greenockite (cadmium sulfide), Na_i center by DD-RSH-CAM -> shortest Na–S separation, defect charge +1 2.71 Å